First-principles data

Task: estimate the r2SCAN on HSE06 geometries result for the (V_N + V_Al) complex in AlN (aluminium nitride) (charge +3, spin 3/2, about Cs symmetry, nucleus: Al with 4 N at 1.87 to 1.90 Å, 1.9 Å from the atom with the most spin, mean of 2 alike) (remark: a state with opposed spins is lower; the ground state is unsure).
Answer: quadrupole coupling eQVzz/h of ²⁷Al 3.88 MHz and net spin on the atom (in its Voronoi cell) 0.000 electrons

Q: What does r2SCAN on HSE06 geometries give for the point defect Se_O in ZnO (zinc monoxide) (charge +1, spin 1/2, about C1 symmetry, nucleus: O with 4 Zn at 1.92 to 2.00 Å, 3.25 Å from the atom with the most spin) (remark: in a test radical the isotropic part was over 25% off the all-electron value)?
A: The isotropic ¹⁷O hyperfine coupling a is -6.30 MHz and the axial ¹⁷O hyperfine coupling b (A∥ = a + 2b) is -6.31 MHz.

Task: estimate the r²SCAN result for an In atom (neighbours O at 2.06, 2.09, 2.22, 2.23 and 2.35 Å; nearest metal Zn at 3.26 Å; 2.27 Å from the defect) at an O vacancy (charge +1; the missing O was bonded to 4 In; nearest metals In at 1.7 Å, In at 2.2 Å, In at 2.3 Å, In at 2.4 Å and Zn at 3.7 Å) in a-InGaZnO (In:Ga:Zn = 5:1:6) (remark: a learned potential made the glass; it may ionize in a larger cell; this form is never the stable one in HSE06).
Answer: net s spin on the atom (in its PAW sphere) 0.007 electrons, net p spin on the atom (in its PAW sphere) -0.001 electrons and net d spin on the atom (in its PAW sphere) 0.000 electrons

Q: What does ωB97M-V//ωB97X-D3(BJ) give for the addition reaction RuO4 + CH3OH → RuO3(CH3O)(OH) in the gas phase (remark: not checked against measurements)?
A: The activation enthalpy at 298 K (from separated reactants, singlet path) is 116.1 kJ/mol.

Q: What does ωB97M-V/SMD//B3LYP-D4 give for the first intermediate in the aqueous cleavage of the B-N bond of B(NH2)(OH)-NHB(NH2)2 (a cluster model of boron nitride) by HF with H3O⁺ (3 further explicit waters, etchant at 1 mol/L, its parts already together, associative path; at this point: adduct)?
A: The B-N Wiberg bond order (bond to the leaving group) is 0.81, the intrinsic atomic orbital charge on the central B is 0.91 e, the intrinsic atomic orbital charge on the leaving N is -0.87 e and the B-F Wiberg bond order (new bond) is 0.70.

Task: estimate the r²SCAN result for slip by 1/6[11-2] on (111) in GaAs [F-43m] (in the glide set, with 10×10²⁰ free electrons per cm³) (remark: not checked against measurements).
Answer: unstable stacking fault energy (relaxed only along the normal) 1300 mJ/m², fraction of the slip at the energy's maximum (relaxed only along the normal) 0.5, greatest restoring stress (relaxed only along the normal) 18.29 GPa and fault energy after the whole slip (relaxed only along the normal) 46.4 mJ/m²

Q: What does RPBE give for a single Cu adatom on one layer of pseudomorphic Pd on W(110) (remark: not checked against measurements; the added element's arrangement is assumed)?
A: The hopping diffusion barrier in the easiest direction is 0.209 eV.

Q: What does r2SCAN-D4//ωB97X-D3(BJ) give for the gas-phase dissociative electron attachment e⁻ + AlMe2I → AlMeI⁻ + CH3 (remark: not checked against measurements)?
A: The thermochemical threshold energy at 0 K is 1.63 eV.

Q: What does PBEsol give for wurtzite ZnO with Be on 41.7% of the cation sites (stress-free, one quasi-random Zn28Be20O48 cell) (remark: not checked against measurements)?
A: The electromechanical coupling kt² is 2.8 %.

Task: estimate the a collision-limit estimate on r2SCAN-D4//PBE0-D3(BJ) result for the gas-phase reaction Se(NCO)2 → Se(NCO) + NCO (remark: not checked against measurements).
Answer: log10 of an upper bound on the high-pressure rate constant in s⁻¹ (200 °C) -8.6, log10 of an upper bound on the high-pressure rate constant in s⁻¹ (300 °C) -3.9 and log10 of an upper bound on the high-pressure rate constant in s⁻¹ (400 °C) -0.6

Q: What does r²SCAN give for an O vacancy with extra NH, near the a-Al2O3/a-InGaZnO4 interface (0.6 Å into the a-Al2O3 from interface 1) (remark: one site in one model; the passivant doesn't stay bonded at the defect; this method missed its lab check)?
A: The O-H bond length (charge state 0) is 0.973 Å, the harmonic O-H stretch wavenumber (charge state 0) is 3597 cm-1, the anharmonic O-H stretch wavenumber (charge state 0) is 3381 cm-1, the harmonic O-D stretch wavenumber (charge state 0) is 2618 cm-1 and the anharmonic O-D stretch wavenumber (charge state 0) is 2504 cm-1.

Task: estimate the r2SCAN molecular dynamics result for the recoil ejection of SiF from the surface of slab of Si(100)-(2×1) with each dimer atom capped by one H and 5.1 caps per nm² subsequently exchanged for F (SiF with 3 Si-Si bonds to the surface given 8.61 eV of translational energy straight out along the normal, its Si starting 1.52 Å under the highest atom, single run in a 1.18 nm² cell at 0 K).
Answer: rise of the SiF (at 8.8 fs) 0.51 Å, rise of the SiF (at 19.3 fs) 1.06 Å, rise of the SiF (at 29.8 fs) 1.50 Å, rise of the SiF (at 44.8 fs) 2.03 Å, rise of the SiF (at 61.3 fs) 2.54 Å and rise of the SiF (at 79.3 fs) 3.03 Å